## Pb<sub>3</sub>S<sub>5</sub>Sn<sub>2</sub> (space group C2/m), (010) face, 8.8 Å film
DFT (r2SCAN) results
electron affinity (EA): 3.35 eV

## InN<sub>4</sub>Sc<sub>3</sub> (space group R-3m), (11-20) face, 8.0 Å film
DFT (PBE) results
remark: doubtful: it includes the strain energy of another functional's geometry
surface energy σ: 2.33 J/m^2

## LaAlO<sub>3</sub> (lanthanum aluminium oxide) (space group I4/mcm), neutral missing aluminum atom (v<sub>Al</sub>), 40-atom cell, from the pure elements
SevenNet-0 (machine-learned potential) results
formation energy E<sub>f</sub>: 11.18 eV

## rhombohedral nickel sulphide
DFT (PBEsol) results
a-axis lattice constant: 9.414 Å
length of lattice vector c: 3.093 Å
mass per unit volume: 5.713 g/cm3
mean NN distance: 2.212 Å
closest atom–atom distance: 2.212 Å
measured: a = 9.62, c = 3.16 Å (millerite), density = 5.5 g/cm³ (rhombohedral)

## S<sub>3</sub>Se<sub>5</sub>Sn<sub>4</sub> (space group P1)
DFT (r2SCAN) results
directionally averaged hole effective mass (harmonic mean): 0.605 m_e
enthalpy of mixing ΔH<sub>mix</sub> from the I-42d end members SnS<sub>2</sub> and SnSe<sub>2</sub>: 2.340 meV/atom

## FeCo2Pd5 (space group Pm)
DFT (PBE) results
DOS within ~0.4 eV of E<sub>F</sub>: 0.979 states/eV per atom
spin polarization P close to the Fermi level: -56.39 %
maximum atom-resolved spin moment: 3.030 Bohr magnetons

## InN<sub>4</sub>Sc<sub>2</sub>Y (space group I-4m2), (100) face, 4.7 Å film
DFT (PBE) results
electron affinity (EA): 2.69 eV

## KH (space group Fm-3m), (110) surface, 15.9 Å film
DFT (PBEsol) results
VBM depth below vacuum: 3.42 eV

## Ge<sub>3</sub>NiPt<sub>5</sub>Si (space group Amm2), antimony dopant on a germanium site (Sb<sub>Ge</sub>) (7-fold site), 1 in 9
DFT (LDA) results
DOS within ~0.4 eV of E<sub>F</sub>: 0.388 states/eV per atom

## ZrTiCu2 (space group Cm), Ag substituting for Cu (site 1 of 3), 1 in 12
DFT (r2SCAN) results
remark: doubtful: it includes the strain energy of another functional's geometry
substitution energy: 0.54 eV

## AlGa<sub>2</sub>Sb<sub>3</sub> (space group Imm2), (010) face, 19.5 Å film
DFT (r2SCAN) results
electron affinity (EA): 4.08 eV

## Sb<sub>4</sub>Se<sub>3</sub>Te<sub>3</sub>, bismuth dopant on a tellurium site (Bi<sub>Te</sub>) (site 2 of 3) in a sheet, 16.7% Bi
PBE+D3 results
remark: doubtful
E<sub>vac</sub> − E<sub>F</sub>: 4.83 eV